DFT results

Within mBEEF, the AcCN2F (010) surface (P21/m) (6.2 Å thick) (remark: doubtful: it includes the strain energy of another functional's geometry) is found to have a surface formation energy of 0.65 J/m^2.

Within WC, the Ti2V3Si4 (100) surface (P21/c) (12.1 Å thick) (remark: doubtful: it includes the strain energy of another functional's geometry) is found to have a surface formation energy of 2.39 J/m^2.

the Mo2GaC (11-20) surface (R3m) (4.5 Å thick) was studied in r²SCAN, where its surface formation energy equals 2.35 J/m^2.

the Sc3SiSe (001) surface (P21/m) (15.1 Å thick) was studied in mBEEF (remark: doubtful: it includes the strain energy of another functional's geometry), where its surface formation energy equals 0.74 J/m^2.

Within r²SCAN, the (110) surface of LaAu2 (Imma) (9.8 Å film) is found to have a surface formation energy of 1.01 J/m^2.

Within r²SCAN, the high-temperature La2WO6 (010) surface (8.8 Å thick) is found to have a surface formation energy of 0.65 J/m^2.

The (001) surface of ScAgSe2 (P212121) (13.1 Å film) was studied in DFT-LDA, where its surface formation energy equals 0.58 J/m^2.

the Ni5As (110) surface (C2/m) (12.2 Å thick) was studied in PET-OMat-S (machine-learned potential), where its surface formation energy equals 1.56 J/m^2.